* NaGaOSe (Pmc21): r2SCAN+rVV10 crystal density 3.96 g cm⁻³, signed distance to the hull of all other phases (positive above) 22 meV/atom, E_coh per atom 3.97 eV atom⁻¹
* ZrRh (Cmcm, #63): r2SCAN meta-GGA crystal density 8.92 g cm⁻³, signed distance to the hull of all other phases (positive above) -80 meV/atom, E_coh per atom 6.44 eV atom⁻¹, DOS(E_F) 0.39 per eV per atom